DFT results

orthorhombic ordered Ta$_{0.5}$Nb$_{0.5}$N in Amm2 | DFT (r2SCAN) | volume 10.7 Å³ per atom
monoclinic Ti$_2$InCN$_2$ in Cm, uniaxial strain ε = -1% along [100] | DFT (PBE) | longest distance from C to its first shell of neighbours 2.310 Å | mean transverse strain 0.351 %